Relaxed structures from a DFT study of the ligand transfer O* + SF4 → O-SF3* + F*, which hands F to a top Cu atom (originally bonded to 3 O) on bare CuO(111)

They can include metastable forms and reference structures, such as a clean host or a free molecule. Learned potentials proposed many of the starting structures, and made any amorphous part.

A slab (Cu64F4O64S), relaxed in r2SCAN+rVV10 with the first 32 atoms held:
133
Lattice="11.4928 0 0 -4.6043 12.0532 0 0 0 25" pbc="T T F"
O -0.957 4.084 6
O 1.908 4.104 6.036
O 4.789 4.084 6
O 7.654 4.104 6.036
O -3.258 10.11 6.002
O -0.391 10.13 6.024
O 2.489 10.11 6.002
O 5.355 10.13 6.024
Cu 0.477 5.282 6.406
Cu 3.379 5.284 6.414
Cu 6.224 5.282 6.406
Cu 9.125 5.284 6.414
Cu -1.823 11.306 6.404
Cu 1.077 11.31 6.412
Cu 3.924 11.306 6.404
Cu 6.823 11.31 6.412
Cu 1.653 2.388 6.543
Cu 4.533 2.367 6.522
Cu 7.399 2.388 6.542
Cu 10.28 2.367 6.522
Cu -0.644 8.418 6.543
Cu 2.236 8.392 6.523
Cu 5.103 8.418 6.543
Cu 7.982 8.392 6.523
O 1.373 0.529 6.86
O 4.236 0.52 6.859
O 7.12 0.529 6.86
O 9.982 0.52 6.859
O 1.934 6.548 6.859
O 7.68 6.548 6.859
O -0.93 6.558 6.861
O 4.816 6.558 6.861
O 4.583 2.578 8.44
O 10.329 2.583 8.441
O 2.292 8.606 8.441
O 8.035 8.608 8.44
O 1.685 2.556 8.467
O 7.434 2.557 8.467
O -0.607 8.579 8.469
O 5.139 8.587 8.465
Cu 1.405 0.71 8.828
Cu 4.274 0.736 8.812
Cu 7.15 0.71 8.828
Cu 10.023 0.747 8.816
Cu -0.888 6.74 8.835
Cu 4.858 6.74 8.825
Cu 1.982 6.773 8.818
Cu 7.733 6.774 8.817
Cu 0.274 3.785 8.895
Cu 3.122 3.763 8.87
Cu 6.02 3.783 8.89
Cu 8.869 3.767 8.871
Cu -2.023 9.802 8.9
Cu 0.829 9.782 8.88
Cu 3.726 9.811 8.896
Cu 6.574 9.792 8.874
O -1.185 4.945 9.37
O 4.561 4.942 9.36
O 1.709 4.966 9.358
O 7.454 4.968 9.353
O -3.48 10.964 9.373
O -0.588 10.973 9.369
O 2.264 10.965 9.372
O 5.16 10.993 9.361
O 4.304 0.995 10.739
O 4.928 7.049 10.748
O 1.452 1.024 10.751
O 7.2 1.024 10.751
O 10.053 1.002 10.758
O 2.028 7.028 10.76
O 7.79 7.029 10.76
O -0.815 7.054 10.769
Cu -0.006 2.182 11.222
Cu 2.893 2.198 11.239
Cu 5.735 2.178 11.214
Cu 8.638 2.201 11.243
Cu 3.467 8.207 11.223
Cu 6.37 8.227 11.246
Cu 1.749 5.218 11.297
Cu 7.486 5.218 11.288
Cu -1.124 5.253 11.291
Cu 4.618 5.253 11.282
Cu -2.269 8.213 11.262
Cu 0.619 8.226 11.288
Cu -0.553 11.23 11.297
Cu 5.198 11.247 11.303
Cu -3.422 11.28 11.298
Cu 2.321 11.28 11.298
O 4.326 3.408 11.647
O 1.431 3.383 11.675
O 7.173 3.381 11.669
O 10.074 3.409 11.655
O 2.06 9.434 11.663
O 4.906 9.408 11.675
O 7.802 9.435 11.669
O -0.831 9.389 11.82
O 4.642 5.449 13.247
O 7.504 5.439 13.239
O -0.49 11.577 13.181
O -1.099 5.438 13.262
O 1.792 5.436 13.254
O -3.385 11.468 13.263
O 2.351 11.47 13.268
O 5.24 11.471 13.262
Cu 1.491 3.595 13.594
Cu 4.369 3.597 13.573
Cu 7.23 3.597 13.587
Cu 10.124 3.574 13.581
Cu 2.067 9.616 13.585
Cu 4.931 9.632 13.593
Cu 7.806 9.617 13.589
Cu -0.189 0.683 13.716
Cu 2.658 0.709 13.712
Cu 5.555 0.722 13.713
Cu 8.4 0.682 13.705
Cu -2.54 6.663 13.695
Cu 0.352 6.672 13.732
Cu 3.237 6.717 13.698
Cu 6.074 6.716 13.694
Cu -0.836 9.761 13.704
O 1.235 1.887 14.128
O 4.124 1.899 14.108
O 7.002 1.89 14.128
O 9.871 1.859 14.072
O 1.797 7.884 14.053
O 4.666 7.915 14.11
O 7.555 7.881 14.08
O -1.093 7.876 14.293
F -1.075 10.222 15.505
S -1.514 8.163 16.133
F -1.631 6.564 16.315
F 0.031 8.173 16.379
F -1.713 8.383 17.752

A slab (Cu64F4O64S), relaxed in r2SCAN+rVV10 with the first 32 atoms held:
133
Lattice="11.4928 0 0 -4.6043 12.0532 0 0 0 25" pbc="T T F"
O -0.957 4.084 6
O 1.908 4.104 6.036
O 4.789 4.084 6
O 7.654 4.104 6.036
O -3.258 10.11 6.002
O -0.391 10.13 6.024
O 2.489 10.11 6.002
O 5.355 10.13 6.024
Cu 0.477 5.282 6.406
Cu 3.379 5.284 6.414
Cu 6.224 5.282 6.406
Cu 9.125 5.284 6.414
Cu -1.823 11.306 6.404
Cu 1.077 11.31 6.412
Cu 3.924 11.306 6.404
Cu 6.823 11.31 6.412
Cu 1.653 2.388 6.543
Cu 4.533 2.367 6.522
Cu 7.399 2.388 6.542
Cu 10.28 2.367 6.522
Cu -0.644 8.418 6.543
Cu 2.236 8.392 6.523
Cu 5.103 8.418 6.543
Cu 7.982 8.392 6.523
O 1.373 0.529 6.86
O 4.236 0.52 6.859
O 7.12 0.529 6.86
O 9.982 0.52 6.859
O 1.934 6.548 6.859
O 7.68 6.548 6.859
O -0.93 6.558 6.861
O 4.816 6.558 6.861
O 4.592 2.581 8.439
O 10.336 2.586 8.44
O 2.292 8.612 8.44
O 8.034 8.611 8.44
O 1.691 2.56 8.466
O 7.441 2.558 8.467
O -0.608 8.582 8.468
O 5.139 8.59 8.465
Cu 1.411 0.713 8.826
Cu 4.282 0.74 8.809
Cu 7.157 0.712 8.829
Cu 10.029 0.75 8.815
Cu -0.887 6.744 8.834
Cu 4.86 6.744 8.823
Cu 1.983 6.779 8.815
Cu 7.735 6.777 8.816
Cu 0.28 3.788 8.893
Cu 3.129 3.766 8.866
Cu 6.027 3.786 8.891
Cu 8.875 3.769 8.872
Cu -2.024 9.806 8.897
Cu 0.828 9.787 8.879
Cu 3.725 9.815 8.898
Cu 6.573 9.795 8.874
O -1.178 4.948 9.369
O 4.568 4.945 9.358
O 1.716 4.97 9.351
O 7.461 4.97 9.356
O -3.48 10.969 9.371
O -0.59 10.977 9.366
O 2.264 10.968 9.376
O 5.159 10.997 9.361
O 1.47 1.027 10.748
O 4.322 0.998 10.735
O 4.928 7.053 10.744
O 7.218 1.024 10.752
O 10.07 1.004 10.757
O 2.025 7.035 10.757
O 7.793 7.032 10.757
O -0.816 7.061 10.768
Cu 0.011 2.185 11.219
Cu 2.912 2.201 11.233
Cu 5.755 2.18 11.212
Cu 8.656 2.204 11.245
Cu 3.468 8.21 11.222
Cu 6.372 8.23 11.241
Cu 1.761 5.22 11.288
Cu 7.501 5.222 11.294
Cu -1.12 5.258 11.29
Cu 4.628 5.257 11.279
Cu -2.271 8.218 11.259
Cu 0.616 8.235 11.285
Cu -0.548 11.236 11.292
Cu 5.206 11.25 11.303
Cu -3.412 11.285 11.295
Cu 2.329 11.282 11.301
O 4.347 3.41 11.644
O 1.45 3.385 11.669
O 7.191 3.384 11.673
O 10.093 3.413 11.655
O 2.061 9.436 11.669
O 4.908 9.412 11.675
O 7.802 9.442 11.66
O -0.837 9.398 11.817
O 1.813 5.438 13.243
O 7.528 5.441 13.248
O 4.655 5.452 13.245
O -0.475 11.585 13.173
O -1.09 5.444 13.262
O -3.367 11.471 13.262
O 2.364 11.467 13.271
O 5.254 11.472 13.263
Cu -1.354 3.578 13.58
Cu 1.508 3.598 13.588
Cu 4.386 3.6 13.57
Cu 7.251 3.6 13.59
Cu -3.667 9.619 13.58
Cu 2.078 9.614 13.591
Cu 4.944 9.634 13.593
Cu -0.173 0.686 13.714
Cu 2.674 0.717 13.707
Cu 5.571 0.724 13.715
Cu 8.415 0.684 13.706
Cu -2.517 6.677 13.731
Cu 0.374 6.668 13.693
Cu 3.252 6.72 13.707
Cu 6.087 6.718 13.684
Cu -0.794 9.765 13.701
O 7.56 7.886 14.042
O 1.249 1.892 14.126
O 4.141 1.904 14.109
O 7.018 1.892 14.13
O 9.887 1.862 14.069
O 1.805 7.882 14.083
O 4.68 7.918 14.113
O -1.051 7.879 14.295
F -0.843 10.203 15.523
S -0.673 8.114 16.155
F -0.756 6.511 16.331
F -2.215 8.306 16.338
F -0.516 8.307 17.782

A slab (Cu64F4O64S), relaxed in r2SCAN+rVV10 with the first 32 atoms held:
133
Lattice="11.4928 0 0 -4.6043 12.0532 0 0 0 25" pbc="T T F"
O -0.957 4.084 6
O 1.908 4.104 6.036
O 4.789 4.084 6
O 7.654 4.104 6.036
O -3.258 10.11 6.002
O -0.391 10.13 6.024
O 2.489 10.11 6.002
O 5.355 10.13 6.024
Cu 0.477 5.282 6.406
Cu 3.379 5.284 6.414
Cu 6.224 5.282 6.406
Cu 9.125 5.284 6.414
Cu -1.823 11.306 6.404
Cu 1.077 11.31 6.412
Cu 3.924 11.306 6.404
Cu 6.823 11.31 6.412
Cu 1.653 2.388 6.543
Cu 4.533 2.367 6.522
Cu 7.399 2.388 6.542
Cu 10.28 2.367 6.522
Cu -0.644 8.418 6.543
Cu 2.236 8.392 6.523
Cu 5.103 8.418 6.543
Cu 7.982 8.392 6.523
O 1.373 0.529 6.86
O 4.236 0.52 6.859
O 7.12 0.529 6.86
O 9.982 0.52 6.859
O 1.934 6.548 6.859
O 7.68 6.548 6.859
O -0.93 6.558 6.861
O 4.816 6.558 6.861
O 4.585 2.578 8.439
O 10.332 2.587 8.44
O 2.284 8.612 8.441
O 8.025 8.608 8.44
O 1.685 2.56 8.466
O 7.438 2.552 8.469
O -0.615 8.581 8.468
O 5.13 8.59 8.465
Cu 1.404 0.713 8.825
Cu 4.277 0.736 8.809
Cu 7.151 0.703 8.835
Cu 10.022 0.75 8.814
Cu -0.89 6.745 8.839
Cu 4.85 6.743 8.823
Cu 1.975 6.782 8.818
Cu 7.727 6.773 8.814
Cu 0.275 3.79 8.893
Cu 3.124 3.766 8.865
Cu 6.023 3.78 8.889
Cu 8.871 3.767 8.872
Cu -2.032 9.803 8.894
Cu 0.822 9.782 8.888
Cu 3.717 9.812 8.905
Cu 6.564 9.795 8.871
O 1.712 4.973 9.348
O -1.183 4.95 9.375
O 4.564 4.942 9.355
O 7.455 4.965 9.352
O -3.488 10.968 9.364
O -0.599 10.974 9.366
O 2.256 10.959 9.393
O 5.152 10.998 9.359
O 1.459 1.024 10.748
O 4.314 0.995 10.734
O 4.912 7.052 10.744
O 7.21 1.02 10.756
O 10.059 1.007 10.756
O 2.013 7.04 10.76
O 7.777 7.027 10.754
O -0.817 7.066 10.777
Cu 0 2.186 11.216
Cu 2.904 2.2 11.227
Cu 5.747 2.175 11.215
Cu 8.647 2.206 11.246
Cu 3.453 8.212 11.242
Cu 6.354 8.227 11.234
Cu 1.762 5.218 11.282
Cu 7.498 5.217 11.286
Cu -1.113 5.261 11.297
Cu 4.634 5.251 11.276
Cu -2.288 8.209 11.256
Cu 0.615 8.246 11.313
Cu -0.574 11.234 11.288
Cu -3.426 11.281 11.289
Cu 2.325 11.275 11.32
Cu 5.193 11.253 11.3
O 4.339 3.406 11.644
O 7.783 9.435 11.648
O 1.441 3.381 11.659
O 7.182 3.383 11.676
O 10.084 3.418 11.66
O 2.073 9.437 11.746
O 4.9 9.414 11.67
O -0.882 9.395 11.826
O 1.85 5.4 13.235
O 4.7 5.442 13.242
O 7.551 5.451 13.236
O -0.493 11.592 13.169
O -1.069 5.454 13.28
O -3.385 11.462 13.259
O 2.351 11.506 13.266
O 5.231 11.48 13.258
Cu -1.352 3.581 13.587
Cu 1.513 3.575 13.581
Cu 4.39 3.596 13.57
Cu 7.251 3.613 13.592
Cu -3.67 9.612 13.564
Cu 4.937 9.638 13.586
Cu -0.197 0.681 13.713
Cu 2.648 0.714 13.693
Cu 5.554 0.734 13.722
Cu 8.394 0.7 13.705
Cu 0.413 6.636 13.723
Cu -2.495 6.672 13.719
Cu 3.293 6.703 13.665
Cu 6.125 6.724 13.692
Cu 1.99 9.648 13.69
Cu -0.6 9.762 13.695
O 1.844 7.821 14.006
O 1.229 1.877 14.135
O 4.113 1.901 14.108
O 6.998 1.913 14.136
O 9.871 1.87 14.075
O 4.709 7.913 14.091
O 7.612 7.892 14.099
O -1.005 7.915 14.41
F 0.609 10.08 15.151
S -1.159 8.216 16.14
F -2.007 6.876 16.257
F 0.256 7.591 16.367
F -1.289 8.342 17.799

A slab (Cu64F4O64S), relaxed in r2SCAN+rVV10 with the first 32 atoms held:
133
Lattice="11.4928 0 0 -4.6043 12.0532 0 0 0 25" pbc="T T F"
O -0.957 4.084 6
O 1.908 4.104 6.036
O 4.789 4.084 6
O 7.654 4.104 6.036
O -3.258 10.11 6.002
O -0.391 10.13 6.024
O 2.489 10.11 6.002
O 5.355 10.13 6.024
Cu 0.477 5.282 6.406
Cu 3.379 5.284 6.414
Cu 6.224 5.282 6.406
Cu 9.125 5.284 6.414
Cu -1.823 11.306 6.404
Cu 1.077 11.31 6.412
Cu 3.924 11.306 6.404
Cu 6.823 11.31 6.412
Cu 1.653 2.388 6.543
Cu 4.533 2.367 6.522
Cu 7.399 2.388 6.542
Cu 10.28 2.367 6.522
Cu -0.644 8.418 6.543
Cu 2.236 8.392 6.523
Cu 5.103 8.418 6.543
Cu 7.982 8.392 6.523
O 1.373 0.529 6.86
O 4.236 0.52 6.859
O 7.12 0.529 6.86
O 9.982 0.52 6.859
O 1.934 6.548 6.859
O 7.68 6.548 6.859
O -0.93 6.558 6.861
O 4.816 6.558 6.861
O 4.595 2.579 8.44
O 10.331 2.585 8.438
O 2.286 8.612 8.439
O 8.036 8.603 8.445
O 1.691 2.544 8.468
O 7.439 2.566 8.467
O -0.607 8.587 8.465
O 5.133 8.588 8.464
Cu 1.405 0.687 8.826
Cu 4.283 0.739 8.814
Cu 7.156 0.718 8.827
Cu 10.025 0.744 8.809
Cu -0.895 6.749 8.829
Cu 4.863 6.748 8.826
Cu 1.984 6.775 8.813
Cu 7.732 6.784 8.837
Cu 0.281 3.781 8.885
Cu 3.127 3.758 8.859
Cu 6.029 3.792 8.891
Cu 8.874 3.773 8.871
Cu -2.021 9.794 8.92
Cu 0.826 9.793 8.878
Cu 3.72 9.812 8.895
Cu 6.568 9.779 8.885
O 4.564 4.947 9.342
O 1.716 4.962 9.345
O -1.177 4.948 9.353
O 7.463 4.981 9.374
O -3.485 10.932 9.406
O -0.592 10.984 9.374
O 2.264 10.974 9.367
O 5.157 10.987 9.36
O 1.465 1.009 10.729
O 4.33 0.996 10.748
O 10.064 1.006 10.738
O 2.038 7.026 10.749
O 7.215 1.033 10.75
O -0.834 7.063 10.754
O 4.942 7.055 10.753
O 7.78 7.06 10.805
Cu 0.012 2.176 11.204
Cu 2.902 2.187 11.22
Cu 5.76 2.187 11.216
Cu 8.653 2.21 11.23
Cu 3.473 8.21 11.24
Cu -1.102 5.25 11.267
Cu 1.764 5.215 11.283
Cu 4.618 5.241 11.25
Cu 7.522 5.237 11.309
Cu -2.276 8.229 11.333
Cu 0.621 8.226 11.252
Cu 6.359 8.253 11.318
Cu -0.522 11.242 11.314
Cu -3.428 11.26 11.31
Cu 2.34 11.282 11.291
Cu 5.203 11.251 11.295
O 4.335 3.393 11.633
O 10.093 3.404 11.641
O 2.057 9.437 11.65
O 1.449 3.376 11.672
O 7.197 3.404 11.688
O -0.799 9.411 11.748
O 4.88 9.427 11.738
O 7.782 9.415 11.916
O -1.005 5.384 13.23
O 4.626 5.378 13.208
O 1.832 5.46 13.233
O -0.454 11.533 13.228
O 5.317 11.548 13.202
O -3.334 11.639 13.188
O 7.586 5.479 13.296
O 2.408 11.466 13.255
Cu -1.324 3.547 13.572
Cu 4.391 3.533 13.562
Cu 1.537 3.632 13.591
Cu 7.312 3.602 13.607
Cu 6.072 6.577 13.613
Cu 2.106 9.614 13.568
Cu 5.134 9.667 13.638
Cu 5.606 0.689 13.724
Cu 8.455 0.687 13.7
Cu -0.147 0.763 13.722
Cu 2.717 0.753 13.722
Cu 0.404 6.708 13.669
Cu 3.278 6.711 13.681
Cu -0.872 9.684 13.67
Cu -2.397 6.601 13.762
Cu -3.441 9.857 13.802
O -1.046 7.84 14.026
O 4.783 7.843 14.016
O 7.046 1.889 14.097
O 1.864 7.899 14.082
O 1.291 1.947 14.17
O 4.197 1.867 14.18
O 9.896 1.877 14.162
O 7.612 7.955 14.644
F -2.07 10.188 15.124
F 6.232 9.908 15.271
S 6.896 8.028 15.975
F 7.452 6.605 16.545
F 7.865 8.846 16.882

A slab (Cu64F4O64S), relaxed in r2SCAN+rVV10 with the first 32 atoms held:
133
Lattice="11.4928 0 0 -4.6043 12.0532 0 0 0 25" pbc="T T F"
O -0.957 4.084 6
O 1.908 4.104 6.036
O 4.789 4.084 6
O 7.654 4.104 6.036
O -3.258 10.11 6.002
O -0.391 10.13 6.024
O 2.489 10.11 6.002
O 5.355 10.13 6.024
Cu 0.477 5.282 6.406
Cu 3.379 5.284 6.414
Cu 6.224 5.282 6.406
Cu 9.125 5.284 6.414
Cu -1.823 11.306 6.404
Cu 1.077 11.31 6.412
Cu 3.924 11.306 6.404
Cu 6.823 11.31 6.412
Cu 1.653 2.388 6.543
Cu 4.533 2.367 6.522
Cu 7.399 2.388 6.542
Cu 10.28 2.367 6.522
Cu -0.644 8.418 6.543
Cu 2.236 8.392 6.523
Cu 5.103 8.418 6.543
Cu 7.982 8.392 6.523
O 1.373 0.529 6.86
O 4.236 0.52 6.859
O 7.12 0.529 6.86
O 9.982 0.52 6.859
O 1.934 6.548 6.859
O 7.68 6.548 6.859
O -0.93 6.558 6.861
O 4.816 6.558 6.861
O 4.589 2.579 8.438
O 10.335 2.584 8.441
O 2.287 8.61 8.441
O 8.027 8.607 8.44
O 7.441 2.549 8.47
O 1.69 2.557 8.467
O -0.613 8.581 8.468
O 5.132 8.589 8.465
Cu 1.406 0.71 8.827
Cu 4.28 0.738 8.807
Cu 7.153 0.701 8.837
Cu 10.024 0.748 8.816
Cu -0.888 6.744 8.838
Cu 4.853 6.742 8.824
Cu 1.978 6.78 8.818
Cu 7.729 6.771 8.816
Cu 0.278 3.788 8.892
Cu 3.128 3.764 8.864
Cu 6.027 3.779 8.89
Cu 8.875 3.764 8.873
Cu -2.03 9.803 8.894
Cu 0.824 9.782 8.886
Cu 3.719 9.81 8.907
Cu 6.567 9.793 8.873
O 1.715 4.971 9.347
O -1.18 4.948 9.372
O 4.567 4.941 9.356
O 7.459 4.963 9.355
O -3.486 10.965 9.368
O -0.597 10.975 9.36
O 2.258 10.956 9.397
O 5.154 10.995 9.361
O 1.462 1.021 10.75
O 4.317 0.998 10.73
O 4.917 7.051 10.745
O 7.212 1.017 10.76
O 10.061 1.005 10.757
O 2.016 7.037 10.762
O 7.779 7.026 10.757
O -0.816 7.066 10.774
Cu 0.002 2.184 11.217
Cu 2.906 2.199 11.227
Cu 5.75 2.176 11.217
Cu 8.648 2.203 11.247
Cu 3.458 8.208 11.245
Cu 6.357 8.225 11.24
Cu 1.765 5.214 11.28
Cu 7.502 5.216 11.29
Cu -1.115 5.261 11.293
Cu 4.635 5.251 11.277
Cu -2.286 8.209 11.256
Cu 0.618 8.247 11.304
Cu -0.571 11.238 11.281
Cu -3.424 11.278 11.294
Cu 2.329 11.269 11.324
Cu 5.196 11.25 11.303
O 4.341 3.406 11.644
O 1.443 3.378 11.658
O 7.186 3.382 11.679
O 10.086 3.417 11.657
O 4.902 9.412 11.673
O 7.786 9.434 11.657
O -0.878 9.399 11.809
O 2.078 9.429 11.753
O 1.848 5.401 13.234
O 4.695 5.442 13.243
O 7.552 5.446 13.241
O -0.491 11.596 13.163
O -1.073 5.458 13.272
O -3.381 11.462 13.264
O 2.355 11.5 13.27
O 5.236 11.479 13.261
Cu -1.35 3.585 13.583
Cu 1.512 3.574 13.581
Cu 4.391 3.595 13.57
Cu 7.252 3.608 13.596
Cu -3.667 9.61 13.575
Cu 4.94 9.637 13.589
Cu -0.193 0.681 13.714
Cu 2.652 0.715 13.693
Cu 5.558 0.733 13.723
Cu 8.399 0.697 13.706
Cu 0.416 6.637 13.697
Cu -2.499 6.683 13.732
Cu 3.291 6.702 13.679
Cu 6.121 6.719 13.691
Cu 1.992 9.643 13.698
Cu -0.601 9.767 13.675
O 1.838 7.815 14.044
O 1.232 1.877 14.137
O 4.118 1.901 14.111
O 7.002 1.908 14.141
O 9.876 1.872 14.071
O 4.708 7.913 14.095
O 7.598 7.886 14.095
O -0.994 7.914 14.37
F 0.616 10.081 15.149
S -0.698 8.008 16.119
F -1.815 9.124 16.176
F -1.612 6.713 16.276
F -0.67 8.089 17.783

A slab (Cu64F4O64S), relaxed in r2SCAN+rVV10 with the first 32 atoms held:
133
Lattice="11.4928 0 0 -4.6043 12.0532 0 0 0 25" pbc="T T F"
O -0.957 4.084 6
O 1.908 4.104 6.036
O 4.789 4.084 6
O 7.654 4.104 6.036
O -3.258 10.11 6.002
O -0.391 10.13 6.024
O 2.489 10.11 6.002
O 5.355 10.13 6.024
Cu 0.477 5.282 6.406
Cu 3.379 5.284 6.414
Cu 6.224 5.282 6.406
Cu 9.125 5.284 6.414
Cu -1.823 11.306 6.404
Cu 1.077 11.31 6.412
Cu 3.924 11.306 6.404
Cu 6.823 11.31 6.412
Cu 1.653 2.388 6.543
Cu 4.533 2.367 6.522
Cu 7.399 2.388 6.542
Cu 10.28 2.367 6.522
Cu -0.644 8.418 6.543
Cu 2.236 8.392 6.523
Cu 5.103 8.418 6.543
Cu 7.982 8.392 6.523
O 1.373 0.529 6.86
O 4.236 0.52 6.859
O 7.12 0.529 6.86
O 9.982 0.52 6.859
O 1.934 6.548 6.859
O 7.68 6.548 6.859
O -0.93 6.558 6.861
O 4.816 6.558 6.861
O 4.586 2.58 8.438
O 10.332 2.586 8.441
O 2.279 8.612 8.441
O 8.02 8.609 8.441
O 1.685 2.559 8.467
O 7.437 2.552 8.47
O -0.62 8.583 8.468
O 5.125 8.591 8.465
Cu 1.403 0.712 8.827
Cu 4.276 0.739 8.806
Cu 7.15 0.703 8.836
Cu 10.021 0.75 8.815
Cu -0.893 6.746 8.837
Cu 4.849 6.744 8.823
Cu 1.974 6.782 8.818
Cu 7.724 6.774 8.815
Cu 0.274 3.789 8.892
Cu 3.124 3.766 8.864
Cu 6.023 3.781 8.889
Cu 8.871 3.766 8.873
Cu -2.038 9.805 8.894
Cu 0.817 9.784 8.886
Cu 3.712 9.812 8.906
Cu 6.56 9.795 8.873
O 1.711 4.973 9.346
O 4.564 4.943 9.355
O -1.183 4.95 9.372
O 7.456 4.966 9.355
O -3.492 10.968 9.369
O -0.604 10.977 9.36
O 2.252 10.958 9.396
O 5.147 10.997 9.361
O 1.457 1.023 10.75
O 4.312 1 10.731
O 4.909 7.054 10.744
O 7.209 1.018 10.758
O 10.058 1.007 10.757
O 2.009 7.041 10.761
O 7.773 7.028 10.757
O -0.822 7.069 10.773
Cu -0.001 2.187 11.216
Cu 2.902 2.201 11.226
Cu 5.747 2.177 11.214
Cu 8.645 2.205 11.247
Cu 3.451 8.211 11.245
Cu 6.35 8.227 11.238
Cu 1.76 5.218 11.279
Cu 7.498 5.218 11.291
Cu -1.118 5.264 11.293
Cu 4.632 5.254 11.276
Cu -2.293 8.212 11.255
Cu 0.611 8.25 11.303
Cu -0.576 11.241 11.281
Cu -3.429 11.28 11.295
Cu 2.324 11.271 11.323
Cu 5.191 11.253 11.302
O 4.338 3.408 11.643
O 1.44 3.382 11.659
O 7.181 3.383 11.678
O 10.083 3.419 11.656
O 4.897 9.415 11.675
O 7.779 9.435 11.658
O -0.885 9.402 11.811
O 2.07 9.432 11.752
O 1.85 5.402 13.234
O 4.695 5.442 13.243
O 7.552 5.448 13.242
O -0.49 11.597 13.162
O -1.073 5.459 13.273
O -3.382 11.461 13.265
O 2.355 11.501 13.268
O 5.236 11.481 13.262
Cu -1.349 3.585 13.582
Cu 1.513 3.574 13.58
Cu 4.392 3.595 13.568
Cu 7.251 3.61 13.594
Cu -3.671 9.61 13.574
Cu 4.942 9.639 13.59
Cu -0.192 0.682 13.716
Cu 2.651 0.716 13.694
Cu 5.559 0.734 13.721
Cu 8.398 0.699 13.706
Cu 0.418 6.638 13.697
Cu -2.499 6.683 13.732
Cu 3.292 6.704 13.68
Cu 6.12 6.72 13.691
Cu 1.992 9.644 13.698
Cu -0.6 9.767 13.675
O 1.839 7.816 14.046
O 1.233 1.879 14.139
O 4.119 1.902 14.11
O 7.001 1.911 14.141
O 9.876 1.873 14.074
O 4.707 7.916 14.097
O 7.598 7.887 14.094
O -0.993 7.914 14.369
F 0.617 10.081 15.149
S -0.698 8.01 16.118
F -1.812 9.129 16.172
F -1.615 6.718 16.276
F -0.67 8.094 17.782
